Calculated properties

| Crystal | Symmetry | Method | Result |
|---|---|---|---|
| Sc2AgAl3 | Fmmm, No. 69 | r²SCAN | plasma frequency 4.02 eV; rms Fermi velocity ⟨v_F²⟩^(1/2) 4.39 ×10⁵ m/s; product of resistivity and mean free path 14.7 ×10⁻¹⁶ Ω m²; minimum unscreened plasma frequency 3.76 eV; maximum plasma frequency 4.39 eV; ρ × λ (best axis) 12.9 ×10⁻¹⁶ Ω m² |
| CuNiI4 | C2 | r2SCAN+U+rVV10 | PDOS(E_F) of copper 3d orbitals per eV per atom of Cu 0.62; PDOS(E_F) of nickel 3d orbitals per eV per atom of Ni 0.16; PDOS(E_F) of iodine 5p orbitals per eV per atom of I 0.91 |
| Zr2RhIn | P4/mmm, No. 123 | r²SCAN | bulk elastic modulus 121 GPa |
| Cs2LiTiF6 | C2/m, No. 12 | r2SCAN+U | cell volume per atom 17.5 Å³ per atom |
| MnCo3 | P4/mmm, No. 123 | r²SCAN | mean Bader basin volume V_Bader of Mn 11.1 Å^3; mean Bader basin volume V_Bader of Co 11.8 Å^3 |
| Hf2PTe | P63/mmc, No. 194 | r²SCAN | width of the photon-energy range with hyperbolic dispersion 0.00 eV; avg. Im ε_inter for λ from 800 to 2500 nm 25 |
| Cr4ZnGeN2 | P-6m2 | r²SCAN | net magnetic moment μ 0.00 μB/atom |
| RbBiBeS3 | P21/m, No. 11 | r2SCAN+rVV10 | effective hole mass parallel to b 0.88 m_0; effective mass of holes in a direction inclined at 5° to [101] 1.4 m_0; effective mass of holes in a direction inclined at 7° to [10−1] 10 m_0 |
| Li3OsH7 | Cm, No. 8 | r²SCAN | Os–H nearest-neighbor distance 1.65 Å; Li–H nearest-neighbor distance 1.84 Å |
| NbNi2Ir | Pmmn, No. 59 | r²SCAN | niobium 4d occupation number per atom 4.3; band center ε_4d − E_F of occupied Nb states -3.48 eV; nickel 3d occupation number per atom 8.8; band center ε_3d − E_F of occupied Ni states -2.20 eV; iridium 5d occupation number per atom 8.0; band center ε_5d − E_F of occupied Ir states -3.69 eV |
| Sc8CS4 | R-3m, No. 166 | r²SCAN | real dielectric function ε_1(633 nm) -1.2; imaginary part of the dielectric function at 633 nm 13 |
| RbCuF5 | P4/mmm | HSE | calculated band gap E_g 2.41 eV |
| Ti3VRu4 | Pmmm, No. 47 | r²SCAN | titanium 3d occupation number per atom 2.8; band center ε_3d − E_F of occupied Ti states -2.89 eV; vanadium 3d occupation number per atom 3.7; band center ε_3d − E_F of occupied V states -2.60 eV; ruthenium 4d occupation number per atom 7.4; band center ε_4d − E_F of occupied Ru states -3.22 eV |
| Bi2MoO6 | Cmce, No. 64 | r2SCAN shifted to the HSE06 gap | static index of refraction (electronic only) 2.73; ε_∞ 7.46; 589 nm refractive index 3.02; optical birefringence (λ → ∞) 0.090; Δn(589 nm) 0.360; direct optical absorption onset E_onset at 1 μm⁻¹ 1.29 eV |
| ScPdPtSn | F-43m, No. 216 | r²SCAN | imaginary part of the dielectric constant due to interband transitions at 3 eV 9.7; imaginary part of the dielectric constant due to interband transitions at 5 eV 14 |
| LaMnPoO6 | C2/c | r2SCAN+U | polonium 6p occupation number per atom 1.3; barycentre of the filled part of the Po 6p band referenced to the valence band edge E_v -5.84 eV; oxygen 2p occupation number per atom 4.9; barycentre of the filled part of the O 2p band referenced to the valence band edge E_v -3.27 eV |
| Pt3In2Sb | Cmcm | r²SCAN | plasma frequency 5.47 eV; rms Fermi velocity ⟨v_F²⟩^(1/2) 8.03 ×10⁵ m/s; product of resistivity and mean free path 14.3 ×10⁻¹⁶ Ω m²; minimum unscreened plasma frequency 4.94 eV; maximum plasma frequency 5.79 eV; ρ × λ (best axis) 12.7 ×10⁻¹⁶ Ω m² |
| Sc2AgSi3 | Fmmm, No. 69 | r²SCAN | reflectance at 450 nm 49 %; reflectance at 550 nm 51 %; reflectance at 633 nm 53 %; reflectance at 650 nm 53 % |
| Sr6N3ClF2 | P-3m1 | r²SCAN | E_form -1.94 eV/atom |
| Na2BiNpSe4 | P2/m, No. 10 | r2SCAN+rVV10 | electron effective mass m* 0.36 m_0 |
| Ag5AsSe4Cl2 | Amm2 | r2SCAN+rVV10 | mean Bader basin volume V_Bader of Ag 20.7 Å^3; mean Bader basin volume V_Bader of As 17.9 Å^3; mean Bader basin volume V_Bader of Se 27.4 Å^3; mean Bader basin volume V_Bader of Cl 25.4 Å^3 |
| TiMnIrGa | I-4m2, No. 119 | r²SCAN | titanium 3d occupation number per atom 2.9; barycentre of the filled part of the Ti 3d band referenced to the valence band edge E_v -2.41 eV; manganese 3d occupation number per atom 5.6; barycentre of the filled part of the Mn 3d band referenced to the valence band edge E_v -3.08 eV; iridium 5d occupation number per atom 8.0; barycentre of the filled part of the Ir 5d band referenced to the valence band edge E_v -3.44 eV |
| Sr3Ca2Al5Sn | P-6m2, No. 187 | r²SCAN | aluminum 3p occupation number per atom 2.6; band center ε_3p − E_F of occupied Al states -2.29 eV; tin 5s occupation number per atom 1.7; band center ε_5s − E_F of occupied Sn states -6.71 eV; tin 5p occupation number per atom 4.1; band center ε_5p − E_F of occupied Sn states -1.21 eV |
| Cr2MnC2 | Cmcm, No. 63 | r²SCAN | E_form 0.04 eV/atom |